{"formula": "B1 In1 Pt1 Rh2", "sg": "P4/mmm, No. 123", "xc": "PBEsol", "heat of formation [eV per atom]": -0.4}
{"formula": "ordered AgCa₀.₅Sr₀.₅Cl₃", "sg": "R3, No. 146", "xc": "PBEsol", "heat of formation [eV per atom]": -1.7}
{"formula": "Cu1 Zn1 Zr1", "sg": "P-6m2, No. 187", "xc": "r2SCAN", "heat of formation [eV per atom]": -0.2}
{"formula": "Ba1 Cl1 N3", "sg": "P2₁/m, No. 11", "xc": "HSE06", "heat of formation [eV per atom]": -0.9}
{"formula": "NaPtPS4", "sg": "I4/mcm", "xc": "r2SCAN+D3(BJ)-ATM", "heat of formation [eV per atom]": -0.7}
{"formula": "C1 Ge5", "sg": "P3m1, No. 156", "xc": "PBEsol", "heat of formation [eV per atom]": 0.4}
{"formula": "Cd2 In1 Mg1 Pd6 Si2", "sg": "R3m, No. 160", "xc": "revTPSS", "remark": "doubtful: it includes the strain energy of another functional's geometry", "heat of formation [eV per atom]": -0.5}
{"formula": "Ba1 Te4 Tl2", "sg": "P4/nbm, No. 125", "xc": "PBEsol", "heat of formation [eV per atom]": -0.6}
{"formula": "Ge3 Mg1 Zn2", "sg": "Cmmm, No. 65", "xc": "r2SCAN", "heat of formation [eV per atom]": 0.2}
{"formula": "AlBAsSb", "sg": "R3m", "xc": "PBEsol", "heat of formation [eV per atom]": 0.4}
{"formula": "Ag1 Au1 Ba2 O4", "sg": "C2/m, No. 12", "xc": "SevenNet-l3i5 (machine-learned potential)", "heat of formation [eV per atom]": -1.4}
{"formula": "CdZn5S5Se", "sg": "P3m1", "xc": "HSE06", "heat of formation [eV per atom]": -0.9}
{"formula": "ordered Mg₀.₅Cd₀.₅S₀.₅Se₀.₅", "sg": "P6₃mc, No. 186", "xc": "AM05", "heat of formation [eV per atom]": -0.9}
{"formula": "Mo1 N4 Si2 V1", "sg": "P3m1, No. 156", "xc": "LAK", "remark": "doubtful: it includes the strain energy of another functional's geometry", "heat of formation [eV per atom]": -0.5}
{"formula": "WMoGe2Si2", "sg": "Amm2", "xc": "LDA", "heat of formation [eV per atom]": -0.3}
{"formula": "C1 Si1 Sn1", "sg": "Cm, No. 8", "xc": "PBEsol", "heat of formation [eV per atom]": 0.5}